reaction TiCl4(NH3)(g) + e⁻ → TiCl3(NH3)⁺(g) + Cl(g) + 2e⁻ by r2SCAN-D4//ωB97X-D3(BJ) (remark: not checked against measurements) → thermodynamic threshold (T = 0 K) 10.64 eV
carbon–gallium neutral-atom pair in isolation, lowest electronic state found, head-on collision, by centre-of-mass energy by scalar-relativistic CCSD(T) (remark: not checked against measurements) → minimum approach distance at an energy of 1 eV 1.455 Å, minimum approach distance at an energy of 3 eV 1.367 Å, minimum approach distance at an energy of 10 eV 1.203 Å, minimum approach distance at an energy of 30 eV 0.995 Å, minimum approach distance at an energy of 100 eV 0.739 Å, minimum approach distance at an energy of 300 eV 0.541 Å
the gas-phase dissociative electron attachment e⁻ + InMe3(OMe2) → InMe2(OMe2) + CH3⁻ by ωB97M-V//ωB97X-D3(BJ) (remark: not checked against measurements) → thermodynamic threshold (T = 0 K) 2.80 eV
wurtzite AlN with Zn on 12.5% of the cation sites and Ti on 12.5% of the cation sites, stress-free, one quasi-random Al36Zn6Ti6N48 cell by DFT (PBEsol) (remark: the same calculation in r2SCAN+rVV10 missed its lab check) → ε_∞,⊥ 5.45, high-frequency dielectric constant parallel to the c axis 5.92
NH2 adsorption complex on fully NH-terminated TiN(111), the NH sitting in the following N layer positions, coverage 1.08 per nm², intact by rev-vdW-DF2 (remark: not checked against measurements; an idealized termination; at best metastable, as a reacted form is lower in r2SCAN+rVV10; a bond of the surface opens) → adsorption energy, defined as E(adsorbate/surface) − E(surface) − E(free adsorbate) -1.71 eV
chlorine-terminated Si(001)-2×1 surface, in-plane strain +1.5% (positive = tensile), reaction GeH4(g) + Cl* → H* + GeH3Cl(g) (exchange with a surface group; the two bonds swap partners) at a surface Si atom, 2.44 nm² cell by r2SCAN+rVV10 (remark: not checked against measurements) → barrier height referenced to the adsorbed state 1.59 eV, apparent barrier referenced to separated reactants 1.46 eV, E_b,rev referenced to the adsorbed products 1.28 eV, overall kinetic barrier for reaction and desorption (largest cumulative climb between any state and a later one) 1.59 eV
a single Cu adatom on Cu(100) with Ti in a quarter of its top layer by DFT (PBEsol) (remark: the same calculation in r2SCAN+rVV10 missed its lab check on metal adatoms; the added element's arrangement is assumed) → adatom adsorption energy E_ads (gas-phase atom as zero, negative if bound) -3.606 eV
gas-phase dissociative ionization e⁻ + BH3(NHMe2) → BH2(NHMe2) + H⁺ + 2 e⁻ by B2GP-PLYP-D3(BJ)//ωB97X-D3(BJ) (remark: not checked against measurements) → thermodynamic threshold (T = 0 K) 17.83 eV
*CH3CH2OH → *CH3CHOH + *H on Mo(110) predosed with bromine to 5.3 atoms nm⁻², 1.12 nm² cell by RPBE//rev-vdW-DF2 (remark: the layer rearranges into a higher form than its reference, and a lower one may exist; the barrier may be too high, as the path starts above the reactants' lowest state) → forward barrier E_a,fwd, referenced to the adsorbed reactant 1.29 eV, reverse activation energy relative to the separately adsorbed products 0.72 eV
beryllium–iron neutral-atom pair in isolation, lowest electronic state found, classical scattering by the repulsive part of the potential, Fe striking Be at rest, by laboratory energy by scalar-relativistic r2SCAN (remark: not checked against measurements) → nuclear stopping cross-section S_n(E) at E = 720 eV 280 eV Å², nuclear stopping cross-section S_n(E) at E = 2159 eV 454 eV Å², nuclear stopping cross-section S_n(E) at E = 7197 eV 631 eV Å², nuclear stopping cross-section S_n(E) at E = 21590 eV 748 eV Å²
clean (11-20)-oriented AlN surface, reaction SiH4(g) → SiH3* + H* (dissociative adsorption; SiH3 goes to the N atom and H to the Al atom) at two bonded surface atoms (bare Al and bare N), 1.07 nm² cell by transition-state theory on HSE06-D3(BJ)//r2SCAN+rVV10 (remark: r2SCAN+rVV10 missed its lab check on barriers) → log10(rate/s⁻¹) per free site from the gas at 1 Torr, 1600 °C 4.5, base-10 logarithm of the rate constant (s⁻¹) at 1100 °C, with the adsorbed state as the initial state 12.5, base-10 logarithm of the rate constant (s⁻¹) at 1350 °C, with the adsorbed state as the initial state 12.5, base-10 logarithm of the rate constant (s⁻¹) at 1600 °C, with the adsorbed state as the initial state 12.5
surface reaction cyclo[CH2CH2CH2CH2CH2CH](ads) → cyclo[CH2CH2CH2CH2CHCH](ads) + H(ads) on Rh(211) by rev-vdW-DF2 → carbon-hydrogen distance in the activated complex (bond being broken) 1.46 Å, absolute value of the transition-state imaginary frequency, frozen slab 731 cm⁻¹, net Bader charge on the adsorbate in the activated complex -0.05 e, ZPE correction to the forward barrier -0.13 eV
bare (110) face of tungsten, reaction MoCl5 → MoCl4* + Cl* at a full inhibitor layer of butylphosphonic acid (bound by BuPO3H2 → PC4H10O3* + ½ H2; 5.4 per nm²), 1.48 nm² cell by optB88-vdW//r2SCAN+rVV10 (remark: not checked against measurements; an unconfirmed saddle; the adsorbed precursor is ionized, so this holds only at about one per cell) → surface reaction barrier starting from the adsorbed state 1.14 eV
dissociation of adsorbed Al(CH3)2Cl2 into adsorbed Al(CH3)2Cl and Cl on the Al/Ni-terminated NiAl(110) surface by harmonic transition-state theory on r2SCAN+rVV10//rev-vdW-DF2 (remark: the same calculation in rev-vdW-DF2 missed its lab check on barriers) → base-10 logarithm of the forward reaction rate constant in s⁻¹ at 200 °C 8.4, base-10 logarithm of the forward reaction rate constant in s⁻¹ at 300 °C 9.1, base-10 logarithm of the forward reaction rate constant in s⁻¹ at 400 °C 9.6, log10 of the reverse reaction rate per site in s⁻¹ at unit coverages and 300 °C 7.5
Ir (Fm-3m), intrinsic stacking fault (ISF) on (111), under 3% tensile strain along the plane's normal, counting the work against that constant stress by r2SCAN meta-GGA (remark: not checked against measurements) → planar fault energy 396 mJ/m²
I-for-Se substitution in a freestanding monolayer of InSe by r2SCAN+rVV10 (remark: depends on the cell's size; not checked against measurements) → formation energy of the neutral defect relative to solid I and solid Se 1.65 eV
Al(C2H5)3I + TiI3 → Al(C2H5)2I + Ti(C2H5)I3 reaction with all species adsorbed on Al-terminated Al3Ti(110) by r2SCAN+rVV10//rev-vdW-DF2 (remark: the same calculation in rev-vdW-DF2 missed its lab check; may include the slab's own magnetism; the barrier may be too low, as DFT didn't follow the whole path) → activation energy relative to the separately adsorbed reactants 0.64 eV
m-ZrO2, vacancy–N defect pair (V_O–N_O), charge 0, spin 1/2, on the O site with 4 Zr at a mean 2.21 Å and the O site with 3 Zr at a mean 2.09 Å, about C1 symmetry, nucleus: Zr with 5 O at 2.06 to 2.29 Å and 1 N at 2.09 Å, 3.48 Å from the atom with the most spin by PBEsol on HSE06 geometries (remark: hardly checked against measurements for such a metal; the orbital term is left out, and may be large; the isotropic part lacks core polarization) → b(⁹¹Zr) (axial hf coupling, A∥ = a + 2b) -9.13 MHz
hydroxylated α-cristobalite SiO2(101) with 4.9 single silanols per nm², etch step (*O)3Si(OH) + HF(g) + NH3(g) → (*O)3SiF + H2O(g) + NH3(g) (HF replacing OH, with NH3 as the proton's relay), 1.63 nm² cell by r2SCAN+rVV10 → d_Si-F (new bond, product) 1.57 Å
β-Si3N4, S incorporated on the N sublattice (S_N), 2c (on the threefold axis) N site, charge +1, no free-carrier scattering, 1e20 defects/cm³, averaged over directions by r2SCAN + T-matrix and Boltzmann transport (remark: this method missed its lab check on dopants that give free carriers; the defect's scattering is probably a little low; this method makes the pure crystal's conductivity far too high) → LTC at 300 K with the defect modelled solely by changes in interatomic force constants 144 W/m·K
adsorbate-free Pt (111) facet, O atom (in Cl2MoO; bonded to Mo) of the adsorbed product of the step MoO2Cl2 → MoOCl2* + O*, coverage 0.94 per nm² by r2SCAN+rVV10 (remark: the program warned about the relaxation's electronic state; the product may have lower forms) → interatomic distance between bonded O and Mo atoms 1.66 Å, vertical distance above the highest heavy atom of the adsorbate-free surface 3.0 Å
gas-phase dissociative electron attachment e⁻ + InH2(tBu) → InH2 + tBu⁻ by B2GP-PLYP-D3(BJ)//ωB97X-D3(BJ) (remark: not checked against measurements) → thermodynamic threshold (T = 0 K) 2.39 eV
bixbyite In2O3, Os incorporated on the In sublattice (Os_In), in its lowest form at each charge by HSE06 hybrid DFT (remark: not checked against measurements) → (2+/1+) charge transition level above the VBM 2.12 eV, pressure coefficient of ε(+2/+1) − E_V -11 meV/GPa, d(E_C − E_T)/dp, +2/+1 level 48 meV/GPa
Au (Fm-3m), Re on Au's site by RPBE + defect scattering theory (remark: it's magnetic in only some functionals) → Δρ_0/c in the dilute limit 11.5 μΩ cm per at.%